Simulation summary

CuFeF₆ in P4₂nm, no. 102, element: Li; r2SCAN; average binding energy Eb of Li in the voids of the host lattice: 5.29 eV atom⁻¹; average lithium insertion voltage: 5.29 V; volume expansion upon Li insertion: 3.1 %; lithium uptake in atoms per formula unit: 1; E_hull of the Li-filled phase (that phase excluded from the hull): 7 meV per atom